Calculated properties

[r2SCAN+rVV10//rev-vdW-DF2] cyclo-CH(O)CHCHCHCH adsorption structure on Mo(110) (remark: the same calculation in rev-vdW-DF2 missed its lab check): formation energy (against H2O(g), CH4(g) and H2(g)) = 3.85 eV